DFT results

Ru2B3 on 6H-SiC(000-1) / r²SCAN / γ_int: 1.00 J/m2
VPt3 on Si(001) / r²SCAN / γ_int: -1.16 J/m2
Ta2Si contact on Si(100), with W segregated at the interface / r²SCAN / γ_int: 1.40 J/m2
V3Ir on diamond(001) / r²SCAN / γ_int: 3.86 J/m2
CaAl2 contact on 4H-SiC(0001) / r²SCAN / γ_int: 1.41 J/m2
ScPd contact on GaN(0001) / r²SCAN / γ_int: 0.72 J/m2
Au contact on AlP(001) / r²SCAN / γ_int: 0.51 J/m2
NbAl3 contact on AlN(0001) / r²SCAN / γ_int: 1.94 J/m2
Cr on Ga2AsSb(001) / r²SCAN / γ_int: 1.61 J/m2
Cr3Ga contact on Ge(111) / r²SCAN / γ_int: 1.60 J/m2
PtGe2 contact on GaSb(100) / r²SCAN / γ_int: 0.37 J/m2
ZrH contact on GaN(000-1) / r²SCAN / γ_int: -0.22 J/m2
YIn contact on AlGaN2(0001) / r²SCAN / γ_int: 0.11 J/m2
Er3Si5 on Si(110), with segregated Ti / r²SCAN / γ_int: 0.08 J/m2
ZrCr2 contact on ZnO(000-1) / r²SCAN / γ_int: -3.16 J/m2
ScRh3 contact on O-terminated diamond(100) / r²SCAN / γ_int: -3.62 J/m2
TiPt8 contact on Si(110) / r²SCAN / γ_int: -1.49 J/m2
TaB2 contact on GaN(000-1) / r²SCAN / γ_int: 0.01 J/m2
ZrW2 contact on 3C-SiC(110) / r²SCAN / γ_int: 1.73 J/m2
ZrB12 contact on Si(100) / r²SCAN / γ_int: 1.26 J/m2
TaCr2 on 4H-SiC(000-1) / r²SCAN / γ_int: 2.05 J/m2
ScSb contact on 4H-SiC(000-1) / r²SCAN / γ_int: 1.56 J/m2
TaSi2 contact on InGaAs2(001) / r²SCAN / γ_int: 1.44 J/m2
Sr contact on GaN(000-1) / r²SCAN / γ_int: 0.39 J/m2
HfGe2 contact on Ga2AsP(001) / r²SCAN / γ_int: 0.39 J/m2
Ti3AlC2 on AlN(0001) / r²SCAN / γ_int: 0.02 J/m2
CuAl2 contact on 6H-SiC(000-1) / r²SCAN / γ_int: 1.46 J/m2
PtSi contact on CdZnTe2(001) / r²SCAN / γ_int: 0.64 J/m2
NiBi2 contact on 4H-SiC(0001) / r²SCAN / γ_int: 1.11 J/m2
Pd3Pb contact on SiGe(110) / r²SCAN / γ_int: -0.58 J/m2
Ta2C contact on β-Ga2O3(010) / r²SCAN / γ_int: 1.21 J/m2
Nb3Os contact on Si(100) / r²SCAN / γ_int: 0.33 J/m2